1. tetragonal FeCo<sub>2</sub>PtNi<sub>4</sub> (P4mm), neutral Co vacancy defect, 32-atom supercell, referenced to the pure elements: DFT-PBEsol defect formation energy 1.8 eV
2. Mg2InAl3O8 (C2/m), neutral Mg vacancy, 28-atom cell, from the pure elements: AM05 (remark: doubtful: it includes the strain energy of another functional's geometry) defect formation energy 8.5 eV
3. monoclinic Sr<sub>2</sub>FeNbO<sub>6</sub> (P2<sub>1</sub>/c), neutral Nb-on-Fe antisite, 40-atom supercell, referenced to the pure elements: r²SCAN+rVV10 (remark: not the ground state) defect formation energy -3.3 eV
4. ReSSe (I-4m2), neutral Re vacancy, 24-atom cell, from the pure elements: PET-OMat-S (machine-learned potential) defect formation energy 3.1 eV
5. CuSnSbSe3 (P21/m), neutral Sn interstitial, 24-atom cell, from the pure elements: hybrid DFT (HSE06) (remark: doubtful: it includes the strain energy of another functional's geometry) defect formation energy 1.6 eV
6. rhombohedral Cr<sub>3</sub>GaTiSe<sub>8</sub> (R3m), neutral Cr vacancy defect, 26-atom supercell, referenced to the pure elements: hybrid DFT (HSE06) (remark: doubtful: it includes the strain energy of another functional's geometry) defect formation energy 4.8 eV
7. trigonal Zr<sub>3</sub>InCN (P-3m1), neutral Zr-on-In antisite, 36-atom supercell, referenced to the pure elements: DFT (r2SCAN) defect formation energy 1.3 eV
8. tetragonal Y<sub>8</sub>AuGe<sub>5</sub> (I-4), neutral Y vacancy defect (next to 1 Au and 2 Ge), 28-atom supercell, referenced to the pure elements: BEEF-vdW (remark: doubtful: it includes the strain energy of another functional's geometry) defect formation energy 2.3 eV
9. TiV2Sb (P42/mmc), neutral V vacancy, 32-atom cell, from the pure elements: DFT (r2SCAN) defect formation energy 1.7 eV
10. In3AlAs4 (Amm2), neutral In-on-Al antisite, 32-atom cell, from the pure elements: DFT-PBEsol defect formation energy 0.4 eV
11. hexagonal Ta<sub>2</sub>BP (P6<sub>3</sub>/mmc), neutral P vacancy defect, 32-atom supercell, referenced to the pure elements: DFT (r2SCAN) defect formation energy 3.8 eV
12. Pt2Ni3Sn4 (P3m1), neutral Sn-on-Pt antisite (8-fold site), 36-atom cell, from the pure elements: optB86b-vdW (remark: doubtful: it includes the strain energy of another functional's geometry) defect formation energy 1.8 eV